Simulation summary

At the DFT (PBEsol) level, a Na substitutional on Sr in monoclinic Sr₂AgAuO₄ (No. 12) (1 in 6) shows an energy of substitution of 3.88 eV.